First-principles data

A two-dimensional crystal of Hf2ZrSn2S10 (Cm, monoclinic) (1 layer) was studied in r2SCAN+rVV10, where its mean electron effective mass equals 0.61 m_e.
Mg4ZnS4Te (Cm, monoclinic) was studied in HLE17, where its mean electron effective mass equals 0.29 m_e.
RbCdInI4Br2 (C2, monoclinic) was studied in MGGAC, where its mean electron effective mass equals 0.96 m_e.
Ag3CdHg2P3S12 (C2) was studied in PBEsol, where its mean electron effective mass equals 0.26 m_e.
Within r2SCAN, Ac2S2Te (P-3m1) is found to have a mean electron effective mass of 0.57 m_e.
BaSr2Si3O9 (R3m) was studied in revTPSS, where its mean electron effective mass equals 0.42 m_e.
Mg2InPN4 (Pmn21, orthorhombic) was studied in r2SCAN+D4, where its mean electron effective mass equals 0.30 m_e.
Within r2SCAN, Cs3Ag3As2 (R-3m, rhombohedral) is found to have a mean electron effective mass of 0.42 m_e.